Computed values

Compound & Symmetry & Functional & Band gap temperature coefficient near 300 K at fixed lattice [meV/K] & PBEsol high-frequency dielectric constant & PBEsol static relative permittivity ε$_r$ & Mean polar-mode phonon energy ħω from DFT-PBEsol [meV] \\
\hline
tetragonal K$_2$PdF$_4$ & P4/mmm, #123 & GGA-PBEsol & -2.060 & 2.4 & 4.8 & 30 \\